As2 Sc3 (R3̄m) was studied in PET-OMAD-S (machine-learned potential), where its Voigt–Reuss–Hill shear modulus equals 33.72 GPa, its E_VRH equals 86.51 GPa, its c11 equals 98.69 GPa, its c12 equals 40.06 GPa, its c13 equals 45.67 GPa and its c33 equals 149.9 GPa. Ga1 Li1 Se2 (I4̄2d) was studied in SevenNet-0 (machine-learned potential), where its Voigt–Reuss–Hill shear modulus equals 14.71 GPa, its E_VRH equals 38.23 GPa, its c11 equals 44.90 GPa, its c12 equals 21.79 GPa, its c13 equals 27.20 GPa and its c33 equals 44.73 GPa.